First-principles data

formula & symmetry & method & remark & result \\
\hline
KNaCd2Br6 & R3 & r2SCAN+rVV10 & - & mean electron mass 0.36 electron masses \\
Pd7Ga2Sn & I4/mmm & r2SCAN meta-GGA & - & states at the Fermi level per eV per atom of its element (Pd 4d) 0.15; states at the Fermi level per eV per atom of its element (Ga 4s) 0.073; states at the Fermi level per eV per atom of its element (Ga 4p) 0.24; states at the Fermi level per eV per atom of its element (Sn 5s) 0.060; states at the Fermi level per eV per atom of its element (Sn 5p) 0.35 \\
Au$_3$La$_4$Pt & Pmm2 & r2SCAN meta-GGA & - & reflectance (450 nm) 37 %; reflectance (550 nm) 53 %; reflectance (633 nm) 61 %; reflectance (650 nm) 61 % \\
MoNb$_3$Ta & Cm & r2SCAN meta-GGA & - & permittivity at 633 nm (ε1) -3.7; permittivity at 633 nm (ε2) 23 \\
CoCO3 & R-3c & r2SCAN+U & - & nearest neighbours (C–O) 1.29 Å; nearest neighbours (Co–O) 2.11 Å \\
Li2CeScSe4 & P2/m & r2SCAN meta-GGA & - & electron mass (along b) 0.58 m_e; electron mass (at 9° from the normal to the ab plane) 0.63 m_e; electron mass (at 9° from a) 1.0 m_e \\
GeSeS & P21/c & r2SCAN+rVV10 & - & hole density of states mass 1.3 m_e; effective density of valence states at 300 K 3.9e+19 per cm³; distance to the next valence band 0.02 eV \\
Fr2CuCr4O14·2H2O & P-1 & HSE06 hybrid DFT & - & sizes of the largest moments within atomic spheres (Cu) 0.78 μB \\
CdGa$_4$S$_8$Zn & P$\bar{4}$ & r2SCAN meta-GGA & - & mean Bader charge (Cd) 0.93 e; mean Bader charge (Zn) 0.98 e; mean Bader charge (Ga) 1.32 e; mean Bader charge (S) -0.90 e \\
Br$_8$CaPb$_3$ & R$\bar{3}$m & r2SCAN+rVV10 & - & mean electron mass 0.65 electron masses \\
Cl$_8$CrNa$_2$Tl & P2/m & r2SCAN+U+rVV10 & - & volume 24.0 Å³ per atom \\
Co$_6$Si$_4$Y & P$\bar{6}$m2 & r2SCAN meta-GGA & - & states at the Fermi level 0.47 per eV per atom \\
CaGa$_6$Zn$_6$ & Immm & r2SCAN meta-GGA & metallic, and in good metals electrons carry most of the heat & bulk over shear modulus 4.35; longitudinal sound speed 3.74 km/s; transverse sound speed 1.57 km/s; mean sound speed 1.77 km/s; Debye temperature 207 K; minimum lattice thermal conductivity 0.58 W/(m K) \\
AlFe$_3$Pd$_{12}$ & P4/mmm & r2SCAN meta-GGA & - & electrons per atom (filled shells, Fe 3d) 6.3; band centre from the Fermi level (filled shells, Fe 3d) -4.07 eV; electrons per atom (filled shells, Pd 4d) 9.3; band centre from the Fermi level (filled shells, Pd 4d) -2.94 eV; electrons per atom (filled shells, Al 3p) 2.0; band centre from the Fermi level (filled shells, Al 3p) -3.94 eV \\
LaPd2Sn2 & I4/mmm & r2SCAN meta-GGA & - & mean Bader basin volume (La) 24.1 Å³; mean Bader basin volume (Pd) 22.1 Å³; mean Bader basin volume (Sn) 23.7 Å³ \\
La2GaAs & Cmcm & r2SCAN+rVV10 & - & band centre from the Fermi level (filled shells, Ga 4p) -1.31 eV; electrons per atom (filled shells, As 4s) 1.5; band centre from the Fermi level (filled shells, As 4s) -10.23 eV; electrons per atom (filled shells, As 4p) 3.8; band centre from the Fermi level (filled shells, As 4p) -2.31 eV \\
Ir$_5$PdZr$_6$ & P2/m & r2SCAN meta-GGA & - & states at Fermi level with spin-orbit coupling 0.67 per eV per atom \\
AlNbTa$_6$ & Cmmm & r2SCAN meta-GGA & - & wavelength (dip in reflectance) 400 nm; reflectance (dip in reflectance) 46 % \\
Ga$_2$Mn$_3$Tb$_3$Si & P$\bar{6}$2m, no. 189 & r2SCAN meta-GGA & - & nearest neighbours (Mn–Si) 2.64 Å; nearest neighbours (Mn–Ga) 2.81 Å; nearest neighbours (Tb–Si) 2.96 Å \\
LiN$_4$OsSr$_2$ & P2$_1$/m & r2SCAN meta-GGA & - & electron density of states mass 8.0 m_e; effective density of conduction states at 300 K 5.6e+20 per cm³; distance to the next conduction band of its spin 0.00 eV; hole mass 3.6 m_e; hole density of states mass 8.4 m_e; effective density of valence states at 300 K 6.1e+20 per cm³ \\
B$_2$CaHfO$_6$ & R$\bar{3}$ & r2SCAN shifted to the HSE06 gap & - & refractive index at 589 nm (across c) 1.80; refractive index at 589 nm (along c) 1.73 \\
Br$_5$FeNaTl & C2/c & r2SCAN+U+rVV10 & - & nearest neighbours (Fe–Br) 2.36 Å; nearest neighbours (Na–Br) 2.68 Å; nearest neighbours (Tl–Br) 2.99 Å \\
AgCu$_3$ & Cmmm & r2SCAN meta-GGA & - & permittivity at 633 nm (ε1) -10; permittivity at 633 nm (ε2) 6.1 \\
RhIrGa2 & P4/mmm & r2SCAN meta-GGA & - & electrons per atom (filled shells, Rh 4d) 8.4; band centre from the Fermi level (filled shells, Rh 4d) -3.31 eV; electrons per atom (filled shells, Ir 5d) 8.1; band centre from the Fermi level (filled shells, Ir 5d) -3.70 eV; electrons per atom (filled shells, Ga 4s) 1.0; band centre from the Fermi level (filled shells, Ga 4s) -8.57 eV \\
CaIrSb$_2$ & P4/nmm & r2SCAN meta-GGA & - & electrons per atom (filled shells, Ir 5d) 8.2; band centre from the Fermi level (filled shells, Ir 5d) -3.23 eV; electrons per atom (filled shells, Sb 5s) 1.7; band centre from the Fermi level (filled shells, Sb 5s) -9.69 eV; electrons per atom (filled shells, Sb 5p) 3.7; band centre from the Fermi level (filled shells, Sb 5p) -3.40 eV \\
Na$_2$O$_3$S & P$\bar{3}$ & r2SCAN meta-GGA & - & bulk modulus 47 GPa \\
Rb2CdSnSe4 & I-42m & r2SCAN+rVV10 & - & distance to the next valence band 0.00 eV \\
Br$_9$Li$_2$Rb$_3$U & P$\bar{3}$m1 & r2SCAN+U & - & net moment 0.13 μB per atom \\
Cs$_6$OS$_6$Si$_2$ & P2$_1$/c & r2SCAN+rVV10 & - & electrons per atom (filled shells, S 3p) 5.0; band centre from the valence band top (filled shells, S 3p) -1.11 eV \\
Cs$_2$F$_6$FeNa & Fm$\bar{3}$m & r2SCAN+U & - & energy of formation -2.96 eV per atom \\
Al$_2$Pd$_7$Zr & I4/mmm & r2SCAN meta-GGA & - & field gradient Vzz (Zr) -1.26 ×10²¹ V/m²; field gradient's asymmetry (Zr) 0.00; quadrupole coupling size (Zr) 5.37 MHz; highest NQR line (Zr) 1.61 MHz; field gradient Vzz (Al) -0.28 ×10²¹ V/m²; field gradient's asymmetry (Al) 0.00 \\
BaBi$_{12}$Pd$_4$ & Im$\bar{3}$ & r2SCAN+rVV10 & - & field gradient's asymmetry (Bi) 0.82; quadrupole coupling size (Bi) 125 MHz; highest NQR line (Bi) 19.6 MHz \\